Simulation summary

LC-ωPBE-D3(BJ)/SMD//B3LYP-D4 with no outer waters run on the aqueous conversion of [MoO3(C2H3O2)]⁻ (tetrahedral, singlet, ligand bound by 1 carboxyl O) to [MoO2(C2H3O2)(OH)2(H2O)]⁻ (octahedral, singlet, ligand bound by 1 carboxyl O), balanced by liquid water; ligand, in any protonation state: acetate (remark: not checked against measurements) finished: Gibbs energy change under standard-state conditions at 25 °C = 23.6 kJ mol⁻¹
HSE06+D3(BJ)//r²SCAN+rVV10 run on In_2 on α-cristobalite SiO2(101) with 4.9 F/nm², lowest form found, unreacted with the surface (remark: the same calculation in r2SCAN+rVV10 missed its lab check) finished: −E_form per atom of the adsorbed cluster, relative to isolated adatoms (positive = stable) = 0.55 eV, dissociation energy for loss of one atom as an isolated adatom = 1.10 eV, per-atom atomization energy of the supported cluster, to free atoms and the bare surface = 0.96 eV